First-principles data

* Nb in place of Hf in the a-HfO<sub>2</sub> stack between TiN(001) electrodes, at interface 1, 2.1 Å away from the last atomic plane of the electrode, bonded to 1×N and 5×O, 8.6×10¹³ cm⁻²: hybrid DFT (HSE06) (remark: one site in one model; a hybrid's energy for a metal is a doubtful reference; not checked against measurements) formation energy at the electrode's Fermi level (against bcc Nb and hcp Hf) 2.48 eV